DFT results

amorphous InGaZnO4 of low density (4.75 g/cm³), In atom (neighbours O at 2.09, 2.10, 2.14, 2.21 and 2.22 Å; nearest metal Ga at 2.99 Å; 3.76 Å from the defect) at an O vacancy holding one H (charge 0; as H on metal; the missing O was bonded to 1 In, 1 Ga and 1 Zn; nearest metals In at 1.7 Å, Zn at 2.2 Å, Zn at 3.2 Å, In at 3.4 Å and Ga at 3.4 Å) | LAK on r2SCAN geometries (remark: a learned potential made the glass; this form is never the stable one in HSE06) | s-channel spin population in the atom's projector augmented-wave sphere 0.004 electrons | p component of the local spin magnetization in the PAW sphere 0.002 electrons | atomic d spin population ρd within the PAW radius 0.000 electrons